First-principles data

Within HSE06+D3(BJ), triclinic Ti₃Te₄S₂ (space group P1, no. 1) is found to have a calculated band gap of 0.00 eV.
RbAgZnS2 (space group C2/c) was studied in r²SCAN (remark: without LO-TO splitting), where its highest zone-center phonon frequency equals 332 cm⁻¹.
monoclinic Mg₂Sb₃As (space group C2, no. 5) was studied in HSE06, where its volume equals 29.1 Å³ per atom.
Within PET-OMat-S+D3(BJ) (machine-learned potential), InGaS2 (space group R3m) (-1% uniaxial strain along [0001]) is found to have a lowest optical phonon at the zone centre (negative if imaginary) of 24.81 cm⁻¹.
Within HSE06, B2 RhAl (-1% isotropic strain within the (111) plane) is found to have a lowest optical phonon at the zone centre (negative if imaginary) of 275.2 cm⁻¹.
Within PET-OMat-S (machine-learned potential), rhombohedral LaCo (space group R3̄m, no. 166) is found to have a lowest optical phonon at the zone centre (negative if imaginary) of 30.63 cm⁻¹.
Within r²SCAN, monoclinic Sr₂Ca₂Mg₂Sb₂AsP (space group Cm, no. 8) is found to have a formation energy of -1.18 eV per atom.
Within PBEsol+DMFT, monoclinic K₂CoF₂Br₂ (space group C2/m, no. 12) is found to have a calculated band gap of 4.59 eV.
Within r2SCAN+SOC, trigonal Al₄N₃P (space group P3m1, no. 156) is found to have a volume of 12.5 Å³ per atom.
Within mBJ, tetragonal In₂TeS₄ (space group I4/m, no. 87) is found to have a hole mass (harmonic mean over directions) of 2.794 m_e.
Ti4Pt4Sn3Si (space group Pmm2) was studied in PET-OMat-S (machine-learned potential), where its lowest optical phonon at the zone centre (negative if imaginary) equals 73.46 cm⁻¹, its mean lattice thermal conductivity at 300 K equals 12.88 W/(m K) and its mean lattice thermal conductivity at 300 K with a single isotope of each element equals 13.10 W/(m K).
Ca2Al2In (space group Immm) was studied in GGA-PBEsol (remark: without LO-TO splitting), where its highest zone-center phonon frequency equals 309 cm⁻¹.